Calculated properties

single Sr atom on suspended single-layer 1T-ZrS₂ with one V_S in the top face, at the highest point of the minimum-energy path through the sheet by r²SCAN+rVV10 -> sheet deformation energy 4.52 eV
HfZrO4 (space group Pc), La on Hf's site next to interstitial H, polar orthorhombic phase, Hf and Zr in alternate (001) planes, charge -2, C1 symmetry, local vibrational mode: the 2nd highest of 3 by DFT (r2SCAN) -> deuterium isotopic shift Δν in the harmonic approximation (D substituted for the defect H) -307.3 cm-1, harmonic H/D frequency ratio with the defect's H replaced by D 1.363, harmonic wavenumber shift Δν for ¹⁸O-for-¹⁶O substitution at one oxygen atom 2.27 Å from the defect's hydrogen -1.6 cm-1
bixbyite diindium trioxide, (Mg_{In}–Zr_{In}) defect complex, most favourable atomic arrangement for each defect charge by HSEsol (remark: not checked against measurements) -> lowest eigenvalue of the elastic dipole tensor in charge state 0 (positive for lattice expansion) -6.3 eV, middle principal value of the elastic dipole tensor Pij at q = 0 (positive = expands the crystal) -5.7 eV, P1 in the 0 charge state (elastic dipole principal values ordered P1 ≥ P2 ≥ P3, positive for dilatation of the crystal) -5.1 eV
gas-phase reaction Ru(dmbd)(CO)2 + Si(OH)(NH2)3 → RuH(OSi(NH2)3)(dmbd)(CO)2, second reactant: a molecular model of a silanol on nitride; surface modeled: silicon nitride; dmbd: 2,3-dimethylbutadiene by PBE0-D3(BJ)//ωB97X-D3(BJ) (remark: not checked against measurements; the new group bends back onto the metal, which a surface may not allow) -> 298 K reaction enthalpy -52.6 kJ/mol
wurtzite AlN (space group P63mc), Sc on Al's site next to Si on Al's site, charge 0, spin 1/2, about C1 symmetry by PBEsol on HSE06 geometries -> spin population summed over all Al atoms 0.38 electrons, spin population summed over all N atoms 0.32 electrons, spin population summed over all Sc atoms 0.28 electrons, spin population summed over all Si atoms 0.02 electrons
C on N's site with added H near the interface of Al2O3 on GaN(0001), 6.1 Å into the GaN from interface 2, the N face, (000-1), of GaN against Al2O3 by hybrid DFT (HSE06) (remark: one site in one model; the passivant doesn't stay bonded at the defect) -> net spin moment, q = +1 1 Bohr magnetons, peak single-atom spin from Hirshfeld population analysis, on C, in the +1 charge state 0.43 Bohr magnetons
a bilayer of GaSe-type Ga2SSe (S-Ga-Ga-Se from the bottom) sliding from AbbA BccB to AbbA CaaC stacking, sites lettered from the bottom, anions in capitals by DFT-LDA (remark: not checked against measurements) -> peak interlayer shear stress (out of AbbA BccB stacking) 329 MPa
amorphous ternary oxide containing indium and zinc in a mole ratio of 1 to 1, O atom (bonded to 4 In at 2.09 to 2.31 Å), undefected host, quenched structure no. 5 by r²SCAN with semicore states (remark: such values missed their lab check; a learned potential made the glass) -> electric quadrupole coupling constant C_Q of the O-17 nucleus -3.35 MHz
polar orthorhombic Hf₀.₅Zr₀.₅O₂ (space group Pca2_1) with 6.25% of the cations replaced by Ba and 12.5% by Nb, fully relaxed, one Hf₁₃Zr₁₃Nb₄Ba₂O₆₄ SQS, lowest unconstrained polarization switching pathway found for 32 f.u. by HSE06 on r²SCAN+rVV10 geometries (remark: the saddle is unconfirmed) -> computed E_gap (at the transition state) 4.3 eV
atomic B on the Co/Si-terminated CoSi2(110) surface, 1.2 B atoms/nm², most stable site by rev-vdW-DF2 -> frequency ν of the softest of the three localized B modes with the host held fixed 468 cm-1, B vib. freq. (fixed host, 2nd highest of 3 modes) 500 cm-1, largest of the three boron vibration frequencies in the rigid-lattice approximation 786 cm-1
Ir(CH₂CHCH₂) adsorbed on Si-terminated IrSi(011) (axes b < a < c) with 2.5 Cl per nm² adsorbed beforehand, 1.57 nm² surface supercell by rev-vdW-DF2 -> shortest Ir-Si distance (adsorbate Ir, surface Si) 2.27 Å, d_min(Ir_ads-Ir_surf) 2.75 Å, longest Ir-C bond length in the adsorbate 2.20 Å, internal C-H bond length of the adsorbate 1.09 Å, C-C bond length of the adsorbed species 1.43 Å
chlorinated (0001) surface of α-Al₂O₃ carrying 5.1 terminal (singly bonded) Cl and 5.1 bridging OH per nm², Zr atom (in C6H18N3Zr; bonded to 3 N, and to O and Cl of the surface) of the adsorbed product of the step O-H* + Zr(NMe2)4 → O-Zr(NMe2)3* + HNMe2, surface coverage 0.73 nm⁻² by HSE06 ΔSCF on r²SCAN+rVV10 geometries (remark: not checked against measurements; the product may have lower forms; less sure for a transition metal in a compound) -> Zr 3d5/2 chemical shift relative to Zr bonded to 4 N in gaseous Zr(N(CH3)2)4 3.36 eV